DFT results

* monoclinic InScGaAlO6 (space group Cm): PBE calculated density 4.791 g cm⁻³, mean nearest-neighbor separation 1.882 angstrom, unit-cell edge length a 12.99 angstrom, unit cell dimension b 3.200 angstrom, c 6.008 angstrom, ∠(a, c) of the conventional cell 101.9 °
* hexagonal CsRbNi2Cl6 (space group P-6m2): r2SCAN calculated density 3.509 g cm⁻³, mean nearest-neighbor separation 2.638 angstrom, unit-cell edge length a 7.114 angstrom, c 5.922 angstrom, mean nearest-neighbour (NN) distance of cesium for a coordination number of 12 3.628 angstrom, mean nearest-neighbour (NN) distance of rubidium for a coordination number of 12 3.626 angstrom
* cubic Na4MoWO8 (space group F-43m): PBE calculated density 4.226 g cm⁻³, mean nearest-neighbor separation 1.972 angstrom, unit-cell edge length a 9.227 angstrom, mean nearest-neighbour (NN) distance of molybdenum for a coordination number of 4 1.785 angstrom, mean nearest-neighbour (NN) distance of tungsten for a coordination number of 4 1.796 angstrom
* monoclinic HfTiN2O (space group Cc): PBE calculated density 7.668 g cm⁻³, mean nearest-neighbor separation 1.963 angstrom, unit-cell edge length a 9.049 angstrom, unit cell dimension b 5.385 angstrom, c 5.763 angstrom, ∠(a, c) of the conventional cell 123.5 °
* monoclinic Ba7SrZn4S12 (space group Pm): PBE calculated density 4.340 g cm⁻³, mean nearest-neighbor separation 2.635 angstrom, unit-cell edge length a 8.860 angstrom, unit cell dimension b 4.257 angstrom, c 17.20 angstrom, ∠(a, c) of the conventional cell 90.18 °
* trigonal Pt2STe3 (space group P3m1): PBE+D3(BJ) calculated density 10.14 g cm⁻³, mean nearest-neighbor separation 2.625 angstrom, unit-cell edge length a 3.950 angstrom, c 9.754 angstrom, mean nearest-neighbour (NN) distance of tellurium for a coordination number of 3 2.666 angstrom
* Li2TaNbO6 (space group R3): PBE calculated density 5.541 g cm⁻³, mean nearest-neighbor separation 1.960 angstrom, unit-cell edge length a 5.250 angstrom, c 14.45 angstrom, mean nearest-neighbour (NN) distance of niobium for a coordination number of 3 1.901 angstrom, mean nearest-neighbour (NN) distance of tantalum for a coordination number of 3 1.916 angstrom
* triclinic La4Sc3InO12 (space group P-1): PBEsol calculated density 6.221 g cm⁻³, mean nearest-neighbor separation 2.150 angstrom, unit-cell edge length a 5.656 angstrom, unit cell dimension b 5.816 angstrom, c 8.092 angstrom, mean nearest-neighbour (NN) distance of indium for a coordination number of 6 2.160 angstrom
* L12 Pd3Pt (space group Pm-3m): PBE calculated density 13.94 g cm⁻³, mean nearest-neighbor separation 2.788 angstrom, unit-cell edge length a 3.943 angstrom, mean nearest-neighbour (NN) distance of palladium for a coordination number of 12 2.788 angstrom, mean nearest-neighbour (NN) distance of platinum for a coordination number of 12 2.788 angstrom
* orthorhombic Ta3VO8 (space group C222): PBEsol (remark: doubtful) calculated density 8.786 g cm⁻³, mean nearest-neighbor separation 1.974 angstrom, unit-cell edge length a 5.614 angstrom, unit cell dimension b 8.658 angstrom, c 5.614 angstrom, mean nearest-neighbour (NN) distance of tantalum for a coordination number of 6 2.020 angstrom
* monoclinic In4Ga2P3Sb2As (space group Cm): PBEsol calculated density 5.234 g cm⁻³, mean nearest-neighbor separation 2.516 angstrom, unit-cell edge length a 13.92 angstrom, unit cell dimension b 4.222 angstrom, c 12.02 angstrom, ∠(a, c) of the conventional cell 114.8 °
* tetragonal KHF2 (space group I4/mcm): LDA calculated density 2.672 g cm⁻³, mean nearest-neighbor separation 1.519 angstrom, unit-cell edge length a 5.463 angstrom, c 6.507 angstrom, mean nearest-neighbour (NN) distance of potassium for a coordination number of 8 2.645 angstrom; vs experiment: density = 2.37 g/cm³ (α, relative density), a = 5.67, c = 6.81 Å (tetragonal)
* tetragonal SrCaZrTiO6 (space group I-4): PBE calculated density 4.705 g cm⁻³, mean nearest-neighbor separation 2.102 angstrom, unit-cell edge length a 5.614 angstrom, c 8.126 angstrom, mean nearest-neighbour (NN) distance of strontium for a coordination number of 12 2.848 angstrom, mean nearest-neighbour (NN) distance of calcium for a coordination number of 12 2.838 angstrom
* rhombohedral Ta5NbFe7 (space group R3m): PBEsol calculated density 13.12 g cm⁻³, mean nearest-neighbor separation 2.540 angstrom, unit-cell edge length a 4.794 angstrom, c 26.49 angstrom, mean nearest-neighbour (NN) distance of tantalum for a coordination number of 14 2.836 angstrom, mean nearest-neighbour (NN) distance of niobium for a coordination number of 14 2.892 angstrom
* orthorhombic Sn3HgSeTe3 (space group Amm2): PBEsol calculated density 7.094 g cm⁻³, mean nearest-neighbor separation 2.876 angstrom, unit-cell edge length a 4.431 angstrom, unit cell dimension b 11.89 angstrom, c 9.048 angstrom, mean nearest-neighbour (NN) distance of tin for a coordination number of 2 2.927 angstrom
* monoclinic LaYTa2O8 (space group Cm): PBEsol calculated density 6.307 g cm⁻³, mean nearest-neighbor separation 1.986 angstrom, unit-cell edge length a 13.70 angstrom, unit cell dimension b 3.981 angstrom, c 7.167 angstrom, ∠(a, c) of the conventional cell 104.8 °
* triclinic Mg2Zn2Br3Cl5 (space group P1): PBE+D3(BJ) calculated density 3.535 g cm⁻³, mean nearest-neighbor separation 2.517 angstrom, unit-cell edge length a 6.368 angstrom, unit cell dimension b 7.294 angstrom, c 7.315 angstrom, mean nearest-neighbour (NN) distance of chlorine for a coordination number of 3 2.503 angstrom
* Li2AuF5 (space group Cmcm): PBE calculated density 4.061 g cm⁻³, mean nearest-neighbor separation 1.879 angstrom, unit-cell edge length a 4.849 angstrom, unit cell dimension b 10.56 angstrom, c 9.770 angstrom, mean nearest-neighbour (NN) distance of gold for a coordination number of 4 1.969 angstrom
* monoclinic PbMg2IBr5 (space group Pm): PBE+D3(BJ) calculated density 4.744 g cm⁻³, mean nearest-neighbor separation 2.822 angstrom, unit-cell edge length a 6.936 angstrom, unit cell dimension b 4.025 angstrom, c 19.75 angstrom, ∠(a, c) of the conventional cell 96.69 °
* monoclinic Bi4Sb4Se5STe6 (space group Pm): PBE+D3(BJ) calculated density 7.072 g cm⁻³, mean nearest-neighbor separation 2.959 angstrom, unit-cell edge length a 7.267 angstrom, unit cell dimension b 4.195 angstrom, c 19.53 angstrom, ∠(a, c) of the conventional cell 97.16 °
* cubic Mo3W (space group Fm-3m): PBEsol calculated density 12.68 g cm⁻³, mean nearest-neighbor separation 2.717 angstrom, unit-cell edge length a 6.274 angstrom, mean nearest-neighbour (NN) distance of molybdenum for a coordination number of 8 2.717 angstrom, mean nearest-neighbour (NN) distance of tungsten for a coordination number of 8 2.717 angstrom
* rhombohedral YB3C3 (space group R3m): PBEsol calculated density 3.887 g cm⁻³, mean nearest-neighbor separation 1.657 angstrom, mean nearest-neighbour (NN) distance of yttrium for a coordination number of 6 2.478 angstrom
* tetragonal CuIr (space group P4/mmm): PBEsol calculated density 16.45 g cm⁻³, mean nearest-neighbor separation 2.623 angstrom, mean nearest-neighbour (NN) distance of iridium for a coordination number of 12 2.633 angstrom, mean nearest-neighbour (NN) distance of copper for a coordination number of 12 2.633 angstrom
* monoclinic Ge2SnN4 (space group Pm): PBEsol calculated density 5.581 g cm⁻³, mean nearest-neighbor separation 1.867 angstrom, unit-cell edge length a 8.223 angstrom, unit cell dimension b 3.192 angstrom, c 8.249 angstrom, ∠(a, c) of the conventional cell 118.4 °